- Rh(CH$_2$CHCH)/Rh(111) adsorption system: rev-vdW-DF2 nearest-neighbour distance from adsorbate Rh to surface Rh 2.49 Å, shortest interfacial C–Rh bond, adsorbate C to surface Rh 2.05 Å, d(Rh–C) in the adsorbate 1.97 Å, length of the longest C-H bond within the adsorbed species 1.11 Å, maximum C-C bond length within the adsorbate 1.46 Å